## CsSb(PO4)2 (space group P-3), at 600 K
DFT (r2SCAN) results
lattice thermal conductivity along the a axis within a single 100 nm grain: 1.5 W/m-K
b-axis κ<sub>ph</sub> within one 100 nm crystallite: 1.5 W/m-K
κ<sub>L</sub> along c in a single 100 nm grain: 0.55 W/m-K

## Sr<sub>5</sub>Cr<sub>5</sub>O<sub>14</sub> (space group R-3m, #166)
r²SCAN+U results
remark: has imaginary modes
min. phonon freq. (imag. as negative): -109 cm^-1